Simulation summary

r2SCAN predicts that a (011)-oriented surface of Bi2 O6 Te1 in P2₁/c, monoclinic has an IP of 6.3 eV.

r2SCAN+rVV10 gives a (010)-oriented surface of As2 Ba1 in Pc, monoclinic an IP of 4.2 eV.